Calculated properties

MoO2Br2* → MoO2Br* + Br* on Mo(110) already carrying 10.7 × 10¹⁴ NH/cm², 1.12 nm² cell / rev-vdW-DF2 (remark: the barrier may be far too high, as the path may not begin at the reactant's lowest pose; the saddle has no imaginary mode on a rigid slab; the layer rearranges into a higher form than its reference, and a lower one may exist) / TS Mo···Br distance (bond cleavage) 3.35 Å / net Bader charge of the adsorbate at the transition state -1.56 e / ZPVE correction to the forward barrier height -0.02 eV
the gas-phase reaction [ZnMe(OAc)]2 → 2 ZnMe(OAc) / a collision-limit estimate on ωB97M(2)//PBE0-D3(BJ) (remark: not checked against measurements) / log10(k∞,max/s⁻¹) at 200 °C 9.2 / log10(k∞,max/s⁻¹) at 300 °C 10.9 / log10(k∞,max/s⁻¹) at 400 °C 12.1
R-stacked bilayer WS2 sliding from the AbA BcB to the AbA CaC configuration, under a vertical pressure of 8 GPa, sites lettered from the bottom, anions in capitals / optB86b-vdW (remark: not checked against measurements; sensitive to the choice of valence shells) / sliding energy barrier 58.22 meV per unit cell / energy barrier per unit area for interlayer sliding 6.697 meV/Å² / τ_max for interlayer sliding 1831 MPa
Al3Zr4 (P6/mmm), 0.2 at.% excess Zr / r²SCAN + transition-state theory with r²SCAN vibrations (remark: this method missed its lab check on diffusion in compounds; leaves out a mechanism that could be faster; a lower path may exist) / local Arrhenius slope −k_B ∂ln D/∂(1/T) at 300 °C for net-transport, non-tracer D of Zr along c 3.31 eV / log10 D_Zr (cm²/s) at 100 °C, ∥ c, net transport, not tracer -44.9 / log10 D_Zr (cm²/s) at 300 °C, ∥ c, net transport, not tracer -29.3 / log10 D_Zr (cm²/s) at 400 °C, ∥ c, net transport, not tracer -24.9 / frequency factor D_0 for net transport of zirconium along c, as distinct from tracer diffusion 0.8 cm²/s / c-axis diffusion activation volume of Zr for net transport, not tracer diffusion 0.51 atomic volumes
HZO (HfZrO4) (P21), Cu_{i} center, an ordered alloy / DD-RSH-CAM (remark: a lower state may be missing; the carriers may be the host's own; a further charge may be stable; this method missed its lab check) / maximum stable charge state 3 e / lower limit of the stable charge states -1 e
O interstitial in amorphous In-Zn-O (In:Zn = 1:3), at a site where it rests at charge 0 as a peroxide ion, with O bonded to Zn at 1.94 Å, In at 2.17 Å, and O bonded to Zn at 1.98 Å, In at 2.24 Å, In at 2.63 Å / r2SCAN meta-GGA (remark: a learned potential made the glass; not checked against measurements, and a related check on crystals missed; a single hole may be bound too weakly; one site in one model) / charge-state transition level (0/−1) under the CBM 0.22 eV / charge-state transition level (0/−1) referenced to the VBM 0.79 eV
amorphous InGaZnO4, Zn atom (bonded to 5 O at 1.94 to 2.29 Å), defect-free, quenched sample 5 / r2SCAN meta-GGA (remark: such values missed their lab check; a learned potential made the glass) / ⁶⁷Zn C_Q 22.4 MHz / asymmetry parameter η of the electric field gradient tensor 0.70
displacement of H2O from [CrCl4(H2O)2]⁻ by Cl⁻ to form [CrCl5(H2O)]²⁻ in water / r²SCAN-D4/SMD//B3LYP-D4 with no outer waters (remark: the same calculation in ωB97M-V/SMD missed its lab check; the method's mean absolute error on like measurements is 8.8 log units) / log10 of the association constant at 25 °C 0.5
rock-salt MgO, (001) film at -2% biaxial strain, space group I4/mmm, pseudocubic axes a ≤ b / GGA-PBEsol (remark: the same calculation in PBEsol on the r2SCAN+rVV10 structure missed its lab check) / ε_∞ along a 3.11 / high-frequency dielectric constant along b 3.11 / high-frequency dielectric constant along c 3.20
zinc-blende InAs (F-43m), Ge on In's site, charge +1, no free-carrier scattering / PBEsol (partly with r²SCAN force constants) + T-matrix and Boltzmann transport (remark: the same calculation in r2SCAN missed its lab check on dopants that give free carriers; the defect's scattering is probably a little low; the host's gap nearly or wholly closes in this functional) / κ_ph (T = 300 K, n_def = 1 × 10¹⁷ cm⁻³) 20.8 W m-1 K-1 / κ_L at 300 K with 1 × 10¹⁸ defects/cm³ 20.7 W m-1 K-1 / phonon contribution to the thermal conductivity at 300 K with 1 × 10¹⁹ defects per cm³ 20.0 W m-1 K-1 / κ_L at 300 K with 1 × 10²⁰ defects/cm³ 16.4 W m-1 K-1 / lattice part of the thermal conductivity at 300 K with 1 × 10²¹ defects per cm³ 9.64 W m-1 K-1
Cu interstitial in a-ZnSnO3, charge -1, Fermi level at mid-gap, mean over cells' lowest sites / r2SCAN meta-GGA (remark: not checked against measurements; a learned potential made the glass; charge or spin leaves the guest in some cells) / dissolution energy relative to bulk Cu 1.03 eV / solution energy (atomic Cu reference) -2.87 eV
bare NiAl (110) substrate, C atom (bonded to N and 2 C; 3.8 Å above the adsorbate-free surface's top heavy atom) of intact adsorbed benzotriazole, coverage 1.08 per nm² / r²SCAN+rVV10 / bond length d(C-N) 1.37 Å / C-C bond length (min) 1.39 Å / length of the longest carbon–carbon bond 1.41 Å
B4 zinc(II) oxide, N_{O} center, charge +2, spin 1/2, about Cs symmetry, nucleus: Zn with 2 O at 1.91 Å, 1 N at 1.93 Å and 2 Zn at 2.75 Å, 1.93 Å from the atom with the most spin / HSE06 hybrid DFT (remark: this charge is never the stable one; the isotropic part lacks core polarization) / zinc-67 hyperfine interaction along the principal axis of weakest coupling -18.5 MHz / ⁶⁷Zn principal hyperfine coupling constant (intermediate in magnitude) -19.1 MHz / ⁶⁷Zn A-tensor principal value (largest by magnitude) -21.6 MHz
Ru solute at the Σ3 (112)[1-10] STGB in fcc Rh, one solute atom per 0.71 nm² / GGA-PBEsol (remark: only its sign in r2SCAN was checked against measurements) / free-surface minus interface segregation energy per solute atom (Rice-Wang, negative = embrittling), with the most stable site on either fracture surface -0.03 eV
Co_Hf in free-standing monolayer 1T-HfS2 / HSE06 hybrid DFT (remark: such values missed their lab check) / charge-state transition level (+1/0) referenced to the VBM 0.12 eV / charge-state transition level (+1/0) under the CBM 2.06 eV / (+1/0) transition level referenced to vacuum -6.94 eV / charge-state transition level (0/−1) referenced to the VBM 0.77 eV / charge-state transition level (0/−1) under the CBM 1.41 eV / (0/-1) transition level referenced to vacuum -6.29 eV
amorphous In-Ga-Zn oxide (In:Ga:Zn = 5:1:6), Zn atom (neighbours O at 1.87, 1.89 and 1.99 Å; nearest metal Zn at 2.66 Å; 2.62 Å from the defect) at an O vacancy (charge +2; the missing O was bonded to 2 In and 2 Zn; nearest metals In at 2.5 Å, Zn at 2.6 Å, Zn at 2.6 Å, Zn at 2.6 Å and In at 2.7 Å) / r2SCAN meta-GGA (remark: not checked against measurements; a learned potential made the glass; without the cell's charged background, about 0.2 eV higher per unit of positive charge; with the core hole its sign may differ) / Zn 1s binding energy shift in the initial-state approximation, relative to the Zn mean in the pristine film 1.05 eV / initial-state ΔBE(Zn 1s) vs. the same atom without the defect 0.89 eV